Compound & Method & Shortest bond from adsorbate C to surface Ru [Å] & Shortest bond from adsorbate O to surface Ru [Å] & Longest C-C bond length within the adsorbate [Å] & C-O bond length within the adsorbate [Å] \\
\hline
cyclo[C(C(CH)(CH2))CH(O)CHC(C)CHCH] adsorbed on Ru(0001) & rev-vdW-DF2 & 2.02 & 2.05 & 1.54 & 1.44 \\